Simulation summary

| Crystal | Space group | Theory | Calculated band gap with SOC [eV] |
|---|---|---|---|
| Zr6Tl2H | Fm-3m | r2SCAN meta-GGA | 0.00 |